DFT results

CoIrSb2 (P-3m1) by DFT-r2SCAN → formation enthalpy -0.1 eV per atom
orthorhombic PtAu₂Ga₆ (Immm) by DFT-r2SCAN → formation enthalpy -0.4 eV per atom
monoclinic RbLiUCl₅ (C2/c) by r²SCAN+U → formation enthalpy -2.2 eV per atom
Y3Cu2In3 (P-62m) by DFT-r2SCAN → formation enthalpy -0.5 eV per atom
monoclinic Ta₂V₄In₃C₃ (C2/c) by DFT-r2SCAN → formation enthalpy -0.4 eV per atom
SrZn2Al2 (P4/mmm) by DFT-r2SCAN → formation enthalpy -0.3 eV per atom
Ba2LaAl2Sb4 (C2/m) by r²SCAN+rVV10 → formation enthalpy -0.9 eV per atom
monoclinic MnNb₂Se₄ (C2/m) by DFT-r2SCAN → formation enthalpy -1.0 eV per atom
monoclinic ScGa₂Br₅ (C2/c) by r²SCAN+rVV10 → formation enthalpy -1.2 eV per atom
orthorhombic CrB (Pnma) by DFT-r2SCAN → formation enthalpy -0.4 eV per atom [expt.: CrB (Cmcm): formation enthalpy = -0.39 eV/atom (298.15 K)]
La2LuSe3 (P-3m1) by r²SCAN+rVV10 → formation enthalpy -2.1 eV per atom
tetragonal MnIrO₄ (I4₁md) by r²SCAN+U → formation enthalpy -1.4 eV per atom